Compound, Symmetry, Method, Magnetization [T]
Br6 Rb1 Sc1 V1, P-31c, r2SCAN+U+rVV10, 0.11